DFT results

r²SCAN+rVV10 predicts that a C atom (in C2H5; bonded to 2 H and C, and to 2 Ru of the surface) of reacted EtI (split into C2H5 (on Ru) and I (on Ru)) on bare Ru(0001) (coverage 0.99 per nm²) (remark: other products may be lower) has a shortest bond length C-H of 1.10 Å, a longest bond length C-H of 1.16 Å, a bond length C-C of 1.52 Å, a shortest bond length C-Ru (to the surface) of 2.17 Å, a longest bond length C-Ru (to the surface) of 2.36 Å and a height above the adsorbate-free surface's top heavy atom of 1.9 Å.